- monoclinic ZrO2 [P21/c], Nb on Zr's site next to interstitial O, charge 0, spin 1/2, about C1 symmetry, nucleus: Zr with 7 O at 2.06 to 2.30 Å, 3.13 Å from the atom with the most spin: r2SCAN on HSE06 geometries (remark: this charge is never the stable one; the isotropic part lacks core polarization; in a test radical the isotropic part was over 25% off the all-electron value) axial hyperfine parameter b of ⁹¹Zr (defined by A∥ = a + 2b) 0.23 MHz